Calculated properties

cubic CdSe(110) on a cubic Th3P4(110) substrate / r2SCAN+rVV10 with HSE06 band edges / band offset VBM(CdSe) − VBM(Th3P4) -1.02 eV / band offset CBM(CdSe) − CBM(Th3P4) -0.174 eV
B1 MgO(100) on a trigonal MgBe2N2(0001) substrate, lattice match 2 / r2SCAN+rVV10 with HSE06 band edges / band offset VBM(MgO) − VBM(MgBe2N2) -2.49 eV / band offset CBM(MgO) − CBM(MgBe2N2) -1.22 eV
Pm-3m Na3OCl(110) on Fd-3m Si(110) / r2SCAN+rVV10 with HSE06 band edges / band offset VBM(Na3OCl) − VBM(Si) -0.698 eV / band offset CBM(Na3OCl) − CBM(Si) 1.85 eV
Pna21 MgGeN2(010) on Pnma Sr2Ge(001) / r2SCAN+rVV10 with HSE06 band edges / band offset VBM(MgGeN2) − VBM(Sr2Ge) -2.27 eV / band offset CBM(MgGeN2) − CBM(Sr2Ge) 1.12 eV